According to DFT-r2SCAN, CsAg₂I₃ (Cmcm) has a ρ of 5.33 g/cm3, a formation energy with respect to competing phases of 37 meV/atom and a cohesive energy (E_coh) of 2.48 eV/atom.
According to DFT-r2SCAN, TlMg6Zn7Te7Se7 (R3) has a ρ of 4.74 g/cm3, a formation energy with respect to competing phases of 60 meV/atom and a cohesive energy (E_coh) of 2.90 eV/atom.
According to r2SCAN+rVV10, Ba₂TaAs₃ (C2/c) has a ρ of 5.85 g/cm3, a formation energy with respect to competing phases of 15 meV/atom and a cohesive energy (E_coh) of 4.75 eV/atom.
At the DFT-r2SCAN level, Sm₄RhSn₄ (C2/m) shows a ρ of 8.13 g/cm3, a formation energy with respect to competing phases of 18 meV/atom and a density of states at the Fermi level of 0.69 per eV per atom.
According to DFT-r2SCAN, LaSmGaAlO6 (Pc) has a ρ of 7.18 g/cm3 and a formation energy with respect to competing phases of 21 meV/atom.
At the DFT-r2SCAN level, CeSc₈Ge₂S₈ (P2/m) shows a ρ of 3.86 g/cm3, a cohesive energy (E_coh) of 5.49 eV/atom and a density of states at the Fermi level of 0.367 per eV per atom.
According to DFT-r2SCAN, Sr₄Ru₇Sb₈ (C2/m) has a ρ of 7.54 g/cm3, a cohesive energy (E_coh) of 4.30 eV/atom and a density of states at the Fermi level of 0.364 per eV per atom.
According to DFT-r2SCAN, Ti₅N₆H₂ (R3̄m) has a ρ of 4.59 g/cm3, a cohesive energy (E_coh) of 5.90 eV/atom and a density of states at the Fermi level of 0.345 per eV per atom.